| Formula | Symmetry | Method | Result |
|---|---|---|---|
| SrCoZnP | P4/nmm | DFT-HSE06 | electronic DOS in a window of about ±0.4 eV centered on the Fermi energy 0.352 states/eV per atom; spin polarisation in the vicinity of the Fermi level 17.83 %; max. atomic spin moment m$_{s}$ 0.750 μ_B |
| Ba$_{2}$Ga$_{3}$Si | Fmmm | HISS | electronic DOS in a window of about ±0.4 eV centered on the Fermi energy 0.316 states/eV per atom |